First-principles data

[GGA-PBE] (010) orthorhombic LaPt surface (Cmcm): surface energy = 0.75 J/m²
[RPBE harmonic vibrations] Pt/Rh(111) at 150 °C with an interlayer of Pd and −1.2% strain on the slab: M-CO stretch of atop CO = 486 cm⁻¹
[r²SCANh] triclinic Er4Cu(C2O4)2(HPO3)4(OH)·7H2O (P1) (remark: 4f levels left out): theoretical band gap = 3.19 eV
[HSE] Nb2O4BrCl (Pmn21): theoretical band gap = 2.74 eV
[HSE] tetragonal Rb2CdSiO4 (I-4): theoretical least direct gap = 4.63 eV
[VASP (PBEsol with hybrid band edges)] CuI grown at 350 °C with anion share 0.81, incorporating 20% CuBr and 10^16.5 sodium atoms per cm³: log10 of the holes per cm³ = 18.93, log10 of the compensating charge per cm³ = 18.41
[r²SCAN] orthorhombic K2ZnSi2O6 (C222_1): density = 3.13 g/cm³, energy above competing phases = -17 meV/atom, cohesive energy = 5.26 eV/atom
[GGA-PBEsol] thallium ejected from its lattice site in GaAs under an applied strain of −1.7%: energy of the Frenkel pair = 4.78 eV, pair's relaxation volume = -6.82 Å³